Simulation summary

MACE-MPA-0 (machine-learned potential) predicts that GaIn₂NSb₂ in P3m1 (remark: without LO-TO splitting) has a highest zone-center phonon of 474 cm-1.

r²SCAN+D3(BJ) predicts that a (010)-oriented surface of YNbO₄ (yttrium niobate) in P2/c (5.4-Å-thick slab) has a surface energy of 1.63 J/m2.

MACE-MPA-0 (machine-learned potential) gives Y3Ni2CuAl3 in P-62m a formation energy of -0.55 eV/atom.

vdW-DF-cx gives In_Ge in Pt₂YGe in Pnma (substitution level 1/8) (remark: doubtful: it includes the strain energy of another functional's geometry) a substitution energy of 0.91 eV.

LAK predicts that a neutral Si-on-Ge antisite in In2GeSiO7 in Cm (44-atom cell, from the pure elements) (remark: doubtful: it includes the strain energy of another functional's geometry) has a formation energy of -3.85 eV.

DFT (r2SCAN) predicts that a (110) film of YAuCuIn (about 10 Å thick, with Pt for the outermost Au) (remark: doubtful) has a density of states within about 0.2 eV of the Fermi level of 0.555 states/eV per atom.

DFT (r2SCAN) gives Sn substituting for Al in Ti4Al in C2/c (1 in 6) a substitution energy of -0.23 eV.

DFT-LDA gives a (100)-oriented surface of CoSn₂ (cobalt distannide) in I4/mcm (6.3-Å-thick slab) a surface energy of 0.88 J/m2.

hybrid DFT (HSE06) predicts that a (010)-oriented surface of Al₅Co₄Si in C2/m (5.9-Å-thick slab) has a work function of 4.65 eV.

hybrid DFT (HSE06) predicts that Li_Cu (site 1 of 3) in Cu₅Pt₃ in Cmmm (substitution level 1/20) has a density of states within about 0.4 eV of the Fermi level of 0.361 states/eV per atom.

vdW-DF-cx predicts that Mn_Li (site 2 of 2) in GaLi₃Cs₂O₄ in Ibam (substitution level 1/12) (remark: doubtful: the moment doesn't fit the electron count, so bands are partly filled on this k-mesh) has a net spin moment of the cell of 4.111 μB and a largest spin moment on one atom of 3.812 μB.

DFT (PBEsol) predicts that Te_Br (next to 1 Fe) in FeCs₃Br₅ in I4/mcm (substitution level 1/20) has a substitution energy of 1.75 eV.